First-principles data

WC run on MgCa, (11-20) surface slab, about 7 Å thick ({110} on the underlying cubic axes) finished: density of states within about 0.2 eV of the Fermi energy = 0.987 states/eV per atom